Simulation summary

Within r2SCAN molecular dynamics, one impact of a neutral 25 eV Cl atom on pristine Cu(111) (incident along the normal, on a line that passes 0.71 Å from Cu at the top and 1.90 Å from Cu at the top, slab at 0 K) (remark: not checked against measurements; one trajectory, not a mean) is found to have an energy along the normal that the reflected Cl lacks to escape of 0.22 eV and a lateral kinetic energy of the reflected Cl (as it skims along the surface) of 2.96 eV.